With LDA, we obtain for rock-salt-structured BaO with Ba-site Mg substitution (2 in 16 f.u.) (one quasi-random cell, stress-free, space group Cm, pseudocubic axes a ≤ b ≤ c) (remark: not checked against measurements; includes local shifts around the defects) an average a-axis polar displacement of barium atoms of 0.083 angstrom, a polar displacement parallel to b averaged over barium sites of 0.083 angstrom and a polar displacement parallel to c averaged over barium sites of 0.121 angstrom.